## WMo3N4 (P-3m1)
PBEsol results
DOS within ~0.4 eV of EF: 0.404 states/eV per atom